First-principles data

Au1 In1 Mg2 [P4/mmm], Ca<sub>Mg</sub> defect, on 1 of 16 sublattice sites; PBEsol; density of states within about 0.4 eV of the Fermi energy: 0.354 states/eV per atom
Ag1 Co1 Cu2 In1 [Cmcm]; PBEsol; magnetic moment per atom: 0.33 Bohr magnetons per atom
Pt2Si [I4/mmm], Co substituting for Pt, 1 in 16; r2SCAN (remark: doubtful: the cell's symmetry or starting geometry may have kept it from a lower structure); density of states within about 0.4 eV of the Fermi energy: 0.400 states/eV per atom
Pb2 Se9 Sn3 Sr1 [C2]; LDA (remark: doubtful: it includes the strain energy of another functional's geometry); E<sub>form</sub>: -0.48 eV/atom
VSnS4 [Imma], neutral Sn vacancy, 36-atom cell; LDA; density of states within about 0.4 eV of the Fermi energy: 0.511 states/eV per atom; spin polarization near E<sub>F</sub>: 18.37 %; total spin magnetic moment of the cell: 1.312 μ_B; largest atomic spin magnetic moment: 0.710 μ_B
Sc2H2ClBr3 [P3m1], S substituting for Br (site 3 of 3), 1 in 12; HSE06+D3(BJ); theoretical largest eigenvalue gap in the neighborhood of the Fermi level: 3.040 eV; theoretical HOMO-LUMO gap: 0.221 eV
lutetium(III) telluride [R-3]; optB88-vdW (remark: doubtful: it includes the strain energy of another functional's geometry); E<sub>form</sub>: -1.38 eV/atom
Au2 In2 Sb1 Sn1 [P-4m2], Ge<sub>Sb</sub> defect, on 1 of 4 sublattice sites; r2SCAN; ΔE<sub>sub</sub>: 0.19 eV
Mo3 Nb2 [R-3m]; PBEsol; density of states within about 0.2 eV of the Fermi energy: 0.578 states/eV per atom; arithmetic mean of the Voigt and Reuss shear moduli: 95.97 GPa; VRH-averaged elastic modulus E: 254.1 GPa; c<sub>11</sub>: 365.0 GPa; c<sub>12</sub>: 169.4 GPa; c<sub>13</sub>: 190.6 GPa
La3 Lu1 O9 Y2 [P3m1]; PBEsol; c<sub>13</sub>: 54.86 GPa; c<sub>33</sub>: 338.0 GPa; c<sub>44</sub>: 29.06 GPa; Poisson's ratio from the Hill-averaged bulk and shear moduli: 0.341
1T-cobalt diselenide, 2D slab, thickness 1 layer; r2SCAN; theoretical E<sub>gap</sub>: 0.00 eV; vs lab value: bulk CoSe2 (phase not stated): band gap = 0 eV (a metal, no gap)
A15 Mo<sub>3</sub>Ge, W<sub>Mo</sub> defect, on 1 of 24 sublattice sites; r2SCAN+SOC (remark: doubtful: it includes the strain energy of another functional's geometry); ΔE<sub>sub</sub>: 0.47 eV